DFT results

At the DFT (r2SCAN) level, Sr2MgPt4In3 [P-4m2] shows a ρλ along the worst axis of 24.4 ×10⁻¹⁶ Ω m².
According to DFT (r2SCAN), Sc2Rh3Si [R-3m] has a ρλ along the worst axis of 20.0 ×10⁻¹⁶ Ω m².